Computed values

[LAK on r2SCAN geometries] low-density a-InGaZnO4 (ρ = 4.75 g/cm³), O atom (of a hydroxyl; neighbours Zn at 1.94 Å (which has 4 O), Zn at 2.13 Å (3 O), In at 2.17 Å (6 O); H at 0.972 Å; 0.97 Å from the defect) at interstitial H (charge -1; as a hydroxyl; nearest metals Zn at 2.4 Å, In at 2.5 Å, Zn at 2.5 Å, Zn at 2.9 Å and Ga at 3.1 Å) (remark: such values missed their lab check; a learned potential made the glass; metals trap two of the electrons, and in HSE06 such forms are almost never as stable as charge +1): quadrupole coupling C_Q of ¹⁷O = -6.44 MHz, field-gradient asymmetry η = 0.40